Calculated properties

HSE06 with spin–orbit coupling predicts that hole carriers in Ba6Nb2O11 (space group P1, #1) (remark: The holes are so heavy that they may hop rather than move in bands, which the calculation assumes) has a Seebeck coefficient at 600 K (doping 1e+18 per cm³) of 766 μV/K, a Seebeck coefficient at 600 K (doping 1e+19 per cm³) of 568 μV/K, a Seebeck coefficient at 600 K (doping 1e+20 per cm³) of 369 μV/K and a Seebeck coefficient at 600 K (doping 1e+21 per cm³) of 162 μV/K. HSE06 with spin–orbit coupling gives negative charge carriers (e⁻) in TaS5 (space group P2_1/m, #11) a highest power factor over relaxation time (300 K) of 0.80 ×10¹⁰ W/(m K² s), a highest power factor over relaxation time (600 K) of 2.4 ×10¹⁰ W/(m K² s) and a highest power factor over relaxation time (900 K) of 3.7 ×10¹⁰ W/(m K² s). r²SCAN+U gives CeB2O4Cl (space group P-1, #2) a nearest neighbours (B–O) of 1.33 Å, a nearest neighbours (Ce–O) of 2.38 Å and a nearest neighbours (B–Cl) of 2.83 Å. r²SCAN gives NaBiCu2F8 (space group I422, #97) (at 300 K) a frequency below which heat is carried (50%) of 44 cm-1 and a frequency below which heat is carried (90%) of 195 cm-1. r²SCAN+U gives quadruple perovskite GdCu3Fe4O12 a rms displacement along one axis at 0 K (Gd) of 0.034 Å, a rms displacement along one axis at 0 K (Cu) of 0.036 Å, a rms displacement along one axis at 0 K (Fe) of 0.038 Å and a rms displacement along one axis at 0 K (O) of 0.053 Å. r²SCAN predicts that Pr2ZrS5 (space group Pnma) (at 300 K) has a lattice thermal conductivity (a) of 2.1 W/(m K), a lattice thermal conductivity (b) of 3.3 W/(m K) and a lattice thermal conductivity (c) of 2.8 W/(m K). r²SCAN+rVV10 gives tin(II) chloride fluoride (SnClF) (space group Pnma, #62) a highest phonon frequency of 394 cm-1, a highest longitudinal phonon frequency at gamma of 394 cm-1, a mean phonon frequency of 159 cm-1, a Debye temperature of the mean phonon frequency of 305 K, a widest phonon gap of 0 cm-1 and a zero point energy of 29.6 meV/atom. r²SCAN with spin–orbit coupling predicts that negative charge carriers (e⁻) in Sr5Bi3F (space group I4/mcm, #140) (remark: The undoped crystal's own electrons and holes change the coefficient by 10 μV/K or more up to 10¹⁸ per cm³ at 300 K, up to 10¹⁹ at 600 K and up to 10²⁰ at 900 K, and the second set's often at heavier doping and lower temperature too. Those values, of which some even have their sign reversed, hang on the gap, and on giving electrons and holes the same relaxation time. r2SCAN usually makes a gap too narrow. HSE06 gives these bands a gap of 0.01 eV) has a Seebeck coefficient at 600 K (doping 1e+18 per cm³) of -32 μV/K, a Seebeck coefficient at 600 K (doping 1e+19 per cm³) of -171 μV/K, a Seebeck coefficient at 600 K (doping 1e+20 per cm³) of -153 μV/K and a Seebeck coefficient at 600 K (doping 1e+21 per cm³) of -55 μV/K.